{"formula": "orthorhombic Pd4Mn2SiGe", "sg": "Amm2, #38", "case": "superlattice period 1 + 1", "xc": "DFT-PBEsol", "net spin moment [μB per atom]": 1.0}
{"formula": "Cr2HfZrTa2C6", "sg": "Pmm2", "case": "1 + 1 superlattice", "xc": "optPBE-vdW", "net spin moment [μB per atom]": 0.3}
{"formula": "zircon-type VDyO4", "xc": "DFT-PBEsol", "net spin moment [μB per atom]": 0.8}
{"formula": "cubic Co4FeNb", "sg": "F-43m, #216", "xc": "DFT-r2SCAN", "net spin moment [μB per atom]": 1.4}
{"formula": "tetragonal CuIr4Fe3", "sg": "P4/mmm, #123", "xc": "r²SCAN+SOC", "remark": "not the ground state", "net spin moment [μB per atom]": 1.2}
{"formula": "TaFe2Pt", "sg": "P4/mmm", "xc": "DFT-r2SCAN", "net spin moment [μB per atom]": 0.7}
{"formula": "trigonal AlTiNa2Te4", "sg": "P-3m1, #164", "case": "superlattice period 1 + 1", "xc": "r²SCAN+SOC", "net spin moment [μB per atom]": 0.1}
{"formula": "rhombohedral Ni2PdCo", "sg": "R-3m, #166", "xc": "DFT-r2SCAN", "net spin moment [μB per atom]": 0.9}
{"formula": "hexagonal Ga2Np", "sg": "P6/mmm, #191", "xc": "HSE12s", "net spin moment [μB per atom]": 1.5}
{"formula": "tetragonal GaNi4FeMnSi", "sg": "P4/mmm, #123", "case": "superlattice period 1 + 1", "xc": "vdW-DF-cx", "net spin moment [μB per atom]": 0.9}
{"formula": "orthorhombic InCuYTbC", "sg": "Pmmm, #47", "case": "superlattice period 1 + 1", "xc": "DFT-r2SCAN", "net spin moment [μB per atom]": 1.2}
{"formula": "MnIr3", "sg": "P63/mmc", "xc": "DFT-PBEsol", "remark": "not the ground state", "net spin moment [μB per atom]": 0.4}